Computed values

Q: What does HSE06-D3(BJ)//r2SCAN+rVV10 with a ωB97M-V cluster correction give for the etch step (*Si)3Si(CH3) + HF(g) + HF(g) → (*Si)2SiF(CH3) + *SiH + HF(g) (HF breaking the Si-Si back bond, with a second HF as the proton's relay) on CH$_3$-terminated Si(111) (one CH$_3$ per top-layer Si) (1.15 nm² cell) (remark: r2SCAN+rVV10 missed its lab check on barriers)?
A: The activation barrier (from the adsorbed state) is 1.88 eV, the transition-state energy (relative to the separated reactants) is 1.43 eV, the reverse barrier (from the adsorbed products) is 1.62 eV and the overall barrier (largest rise from any state to a later one, desorption included) is 1.98 eV.

Q: What does r²SCAN give for Co on Hf's site in HfZrO4 (Pc) (net spin 4 μB at charge -1 and 3 μB at charge -2) (remark: such values missed their lab check)?
A: The emission width at 0 K (electron capture at charge -1) is 0.54 eV.

Q: What does r2SCAN+rVV10 give for a single Co adatom on a 1-ML pseudomorphic Mo overlayer on Ta(110) (remark: not checked against measurements; the added element's arrangement is assumed)?
A: The hopping diffusion barrier in the easiest direction is 0.418 eV and the barrier for exchange with a surface atom is 0.896 eV.

Q: What does PBE0-D3(BJ)//ωB97X-D3(BJ) give for the gas-phase dissociative electron attachment e⁻ + Ni(CO)2(CNMe) → Ni(CO)2⁻ + CNMe (CNMe: methyl isocyanide) (remark: not checked against measurements; the double hybrid and the other functionals disagree)?
A: The thermochemical threshold energy at 0 K is 0.93 eV.

Q: What does HSE06 on r2SCAN+rVV10 geometries give for the polar Pca2₁ phase of HfO$_2$ with 6.25 cat.% Ti (clamped to the polar phase's (111) plane at +1% biaxial strain, in its own lowest orientation, one quasi-random Hf30Ti2O64 cell) (remark: not checked against measurements)?
A: The highest filled level relative to the polar Pca21 film's (aligned at the anions) is 0.00 eV and the lowest empty level relative to the polar Pca21 film's (aligned at the anions) is 0.00 eV.

Task: estimate the ωB97M-V//ωB97X-D3(BJ) result for the gas-phase dissociation Si(vinyl)F⁺ → Si(vinyl) + F⁺ (remark: not checked against measurements).
Answer: dissociation energy at 0 K 15.02 eV

Task: estimate the transition-state theory on HSE06-D3(BJ)//r2SCAN+rVV10 result for the reaction OH* + phenol → OPh* + H2O on a-Al$_2$O$_3$ with an OH site density of 7.2 sites/nm² (1.11 nm² cell, gas at 10 Pa) (remark: r2SCAN+rVV10 missed its lab check on sticking probabilities; includes a surface proton's move; one patch of a glass that a learned potential made; the slab has a lower form).
Answer: Arrhenius activation energy of the reaction from the adsorbed state (250 °C) 0.90 eV and log10 of the rate constant of the reaction from the adsorbed state in s⁻¹ (250 °C) 4.0

Q: What does detailed balance with unit sticking on optB88-vdW//rev-vdW-DF2 give for surface-bound Al(CH$_3$CH(CH$_2$)CH$_3$)2F on Al$_3$Ta(110) with aluminum termination (remark: the same calculation in rev-vdW-DF2 missed its lab check on binding energies)?
A: The log10 of the desorption rate constant in s⁻¹ (200 °C) is -1.2, the log10 of the desorption rate constant in s⁻¹ (300 °C) is 2.4 and the log10 of the desorption rate constant in s⁻¹ (400 °C) is 4.8.

Q: What does PBE0-D3(BJ) give for gaseous SnCl2(OiPr)2?
A: The dipole moment is 0.18 D, the HOMO energy is -8.29 eV, the calculated HOMO-LUMO gap is 6.17 eV, the zero-point energy is 521.3 kJ/mol, the standard entropy at 298 K is 536 J/(mol K) and the harmonic wavenumber of the strongest infrared band is 1140 cm-1.

Task: estimate the r2SCAN+rVV10 result for hydroxylated rutile SnO2(110), with 4.7 terminal OH and 4.7 bridging OH per nm², after adsorbing 4.7 HF per nm² (1.29 nm² cell) (remark: from a provisional projection; sensitive to the slab's thickness).
Answer: mean F-Sn ICOHP (added F bonded to 1 Sn) -5.15 eV and mean F-Sn bond order ICOBI (added F bonded to 1 Sn) 0.47

Task: estimate the RPBE-D3//r2SCAN+rVV10 result for the Cr(CO)$_6$/anatase TiO$_2$(101) adsorption system with a bare substrate (coverage 0.86 per nm², intact) (remark: not checked against measurements).
Answer: adsorption energy (negative if bound) -0.54 eV

Q: What does rev-vdW-DF2 give for CH$_3$CC adsorbed on O-precovered Ru(0001) with 9.8 O atoms per nm² (1.02 nm² cell)?
A: The shortest bond from adsorbate C to surface Ru is 1.94 Å, the longest C-C bond length within the adsorbate is 1.48 Å and the C-H bond length within the adsorbate is 1.10 Å.

Task: estimate the scalar-relativistic r2SCAN result for an isolated pair of neutral P and Se atoms (lowest electronic state found, spin-unrestricted).
Answer: net number of unpaired spins (1.8 Å apart) 1 and net number of unpaired spins (2 Å apart) 1

Task: estimate the transition-state theory with Eckart tunneling on PW6B95-D3(BJ)//ωB97X-D3(BJ) result for the gas-phase abstraction Ni(EtCp)2 + H → Ni(cyclo[C(CHCH3)CHCHCHCH])(EtCp) + H2 (remark: not checked against measurements).
Answer: log10 of the rate constant in cm³ molecule⁻¹ s⁻¹ (100 °C, high-pressure limit) -19.3, log10 of the rate constant in cm³ molecule⁻¹ s⁻¹ (200 °C, high-pressure limit) -17.7, log10 of the rate constant in cm³ molecule⁻¹ s⁻¹ (300 °C, high-pressure limit) -16.6 and log10 of the rate constant in cm³ molecule⁻¹ s⁻¹ (400 °C, high-pressure limit) -15.8

Q: What does PBE0-D3(BJ) give for the gas-phase reaction BiCl2(NiPr2) → BiCl2 + NiPr2?
A: The Bi-N distance to the leaving ligand in the reactant is 2.087 Å, the total Wiberg-Mayer bond order to the leaving ligand is 0.94, the relaxed force constant of the bond that breaks is 245 N/m, the Bader charge on the leaving ligand in the reactant is -0.40 e and the electronic dissociation energy to unrelaxed fragments is 224 kJ/mol.

Q: What does rev-vdW-DF2 give for the band of the torsion of OH bonded to Si (mixed with the symmetric N-C stretch of CH3 bonded to N; the higher in wavenumber of 2 such; one mode per cell) at the reacting site after the step O-H* + SiMe2(NMe2)2 → O-SiMe(NMe2)2* + CH4 on amorphous SiO2 with 4.1 OH per nm² (1.5 nm² cell) (remark: such values missed their lab check in r2SCAN+rVV10; one small patch, and a learned potential made the glass; the product may have lower forms)?
A: The harmonic wavenumber is 905 cm-1.

Task: estimate the r2SCAN+rVV10 result for an antiparallel bilayer of SnSe2 in AbC AcB stacking (at +4% biaxial strain, sites lettered from the bottom, anions in capitals) (remark: not checked against measurements).
Answer: valence band maximum relative to the vacuum above (at 0.41 of the way from Γ to K) -6.422 eV, share of the valence band maximum on layer 1 from the bottom 50 %, share of the valence band maximum on layer 2 from the bottom 50 %, conduction band minimum relative to the vacuum above (at M) -5.501 eV, share of the conduction band minimum on layer 1 from the bottom 32 % and share of the conduction band minimum on layer 2 from the bottom 68 %

Task: estimate the r2SCAN+rVV10 result for a full inhibitor layer of 1-hexyne (bound by BuCCH → C6H9* + ½ H2) on W (110), bare (1.48 nm² cell, 5.4 molecules per nm²) (remark: the full layer's count is a toss-up).
Answer: mean length of the C-W bonds to the surface 2.20 Å, mean Bader charge of a molecule's largest adsorbed fragment -1.44 e and change in the cell's dipole moment from the uninhibited surface (positive if its positive end points outward) 1.16 e Å

Q: What does ωB97M-V//ωB97X-D3(BJ) give for gaseous RhMeF (name: fluoro(methyl)rhodium)?
A: The electronic energy of the quartet relative to the doublet is 0.29 eV.

Task: estimate the r²SCAN result for an O atom (bonded to 2 In and 1 Ga at 1.86 to 2.13 Å) (the higher in coupling of 2 such) in amorphous indium gallium zinc oxide with an atomic ratio of In:Ga:Zn = 1:2:1 (defect-free, quenched sample 4) (remark: such values missed their lab check; a learned potential made the glass).
Answer: quadrupole coupling C_Q of ¹⁷O 6.67 MHz and field-gradient asymmetry η 0.01

Q: What does GGA-PBEsol give for a single Cu adatom on Si0.5Ge0.5(100)-(2×1), with one H on each dimer atom (unreacted with the surface) (remark: the same calculation in r2SCAN+rVV10 missed its lab check; an atom lies within the surface)?
A: The binding energy against the free atom (positive if bound) is 2.40 eV.

Q: What does r²SCAN give for As-for-Si substitution at the (011) twin interface in MnP-type NiSi (substituting for Si 0.9 Å from the boundary plane, one solute atom per 0.66 nm²) (remark: not checked against measurements)?
A: The segregation energy from a substitutional site in bulk NiSi (negative if bound) is -0.08 eV.

Task: estimate the PW6B95-D3(BJ)//ωB97X-D3(BJ) result for the RhCl(CO)$_2$···CH$_3$ pre-reaction complex for gas-phase abstraction leading to Rh(CO)$_2$ + CH$_3$Cl (doublet) (remark: not checked against measurements).
Answer: enthalpy at 298 K relative to the separated reactants -110.0 kJ/mol

Q: What does r2SCAN+rVV10 give for the etch step (*Ge)3GeH + HF(g) + NH3(g) → (*Ge)3GeF + H2(g) + NH3(g) (HF replacing H, with NH3 as the proton's relay) on Ge(111), with one H on each top Ge atom (1.25 nm² cell) (remark: not checked against measurements)?
A: The co-adsorption energy of both molecules before reaction (negative if bound) is -0.90 eV, the reaction energy (from the separated reactants to the separated products) is -0.40 eV, the reaction energy (from the separated reactants to the adsorbed products, before desorption) is -0.65 eV and the desorption energy of both gaseous products is 0.25 eV.